Calculated properties

formula, symmetry, system, functional, result
scheelite SrWO4, I41/a, -, r2SCAN+U, magnetic moment 0.00 μB/atom
Sr-Mg-Pd compound Sr3MgPd, #8, -, r2SCAN, density 3.37 g/cm³; energy above competing phases 75 meV/atom; cohesive energy 2.49 eV/atom; states at Fermi level 0.72 per eV per atom
tantalum cobalt boride TaCoB2, #62, "(210) surface plane, spin-unpolarized", r2SCAN, work function 4.75 eV
AsInSeZn, #160, -, Boltzmann equation in r2SCAN+rVV10, "share of the lattice thermal conductivity that is tunnelling between modes at 300 K by the Boltzmann equation in r2SCAN 0.79 %; ratio of the best direction's lattice thermal conductivity to the worst's at 300 K by the Boltzmann equation in r2SCAN 1.08; lattice thermal conductivity in its worst direction at 300 K by the Boltzmann equation in r2SCAN 9.79 W/(m K); mean width of the phonons, as a share of their frequency, at 300 K by the Boltzmann equation in r2SCAN 1.57 %; mean lattice thermal conductivity at 300 K by the Boltzmann equation in r2SCAN 10.06 W/(m K)"
barium tantalum nitride Ba2TaN3, #15, -, r2SCAN, density 6.79 g/cm³; energy above competing phases -256 meV/atom; cohesive energy 5.72 eV/atom
zirconium bismuth nitride Zr3BiN, #63, -, r2SCAN, volume 19.0 Å³/atom
rubidium telluride Rb2Te3, #62, -, HSEsol, magnetic moment 0.00 μB/atom
iridium hafnium silicide Ir2HfSi, #63, -, r2SCAN, phonon-limited resistivity at 300 K along the best direction in r2SCAN 33.06 μΩ cm